Simulation summary

| compound | space group | method | remark | E_form [eV atom⁻¹] |
|---|---|---|---|---|
| IrCo₂Ni₂Al₅ | P4mm | MS-B86bl | doubtful: it includes the strain energy of another functional's geometry | -0.73 |